Computed values

[r2SCAN+rVV10] orthorhombic antipolar Hf0.5Zr0.5O2 (space group No. 61, Pbca) containing calcium on 6.25% of its cation sites and charge-balancing oxygen vacancies on 3.12% of its O sites, clamped to the polar phase's (111) plane at -2% biaxial strain, in its own lowest orientation, one quasi-random Hf15Zr15Ca2O62 cell: average QTAIM atomic charge of Ca = 1.59 e, average QTAIM atomic charge of Hf = 2.72 e, average QTAIM atomic charge of Zr = 2.68 e, average QTAIM atomic charge of O = -1.36 e
[r2SCAN+rVV10] Ca-doped polar orthorhombic HfO2 (Pca2₁) with Ca on 6.25% of cation sites and charge-compensating vacancies on 3.12% of O sites, (111) film at -2% biaxial strain, one quasi-random Hf30Ca2O62 cell: average QTAIM atomic charge of Ca = 1.57 e, average QTAIM atomic charge of O = -1.36 e